Computed values

When orthorhombic Cr-Ni-Al compound CrNi3Al2 (Cmmm) (magnetic ordering: UUD) is calculated with PBEsol (remark: doubtful), the energy relative to the parallel start is 90.89 meV per Cr atom.
When hexagonal Cr-Pt compound CrPt3 (P63/mmc) (90° magnetic spiral) is calculated with PBEsol (remark: doubtful), the energy relative to the parallel start is 0.454 meV per Cr atom.